Computed values

crystal & space group & theory & result \\
\hline
AgBa$_{3}$Bi$_{2}$O$_{9}$ & P$\bar{3}$m1 & r²SCAN & states at Fermi level with spin-orbit coupling 0.25 per eV per atom \\
HgLaSi & Cmcm & r²SCAN & states at Fermi level with spin-orbit coupling 0.42 per eV per atom \\
Pd$_{14}$RhSn & Amm2 & r²SCAN & states at Fermi level with spin-orbit coupling 1.23 per eV per atom \\
CS$_{5}$Ta$_{4}$ & C2/m & r²SCAN & states at Fermi level with spin-orbit coupling 0.17 per eV per atom; cohesive energy with spin-orbit coupling 6.33 eV/atom \\